Simulation summary

With r2SCAN meta-GGA, we obtain for the As3 Cd4 Na1 (11-20) surface [No. 166] (4.4 Å film) a surface energy of 0.51 J/m2.

With HSE06 hybrid DFT, we obtain for the (0001) surface of Au2Bi3 [P63/mmc] (6.7 Å film) a work function of 4.46 eV.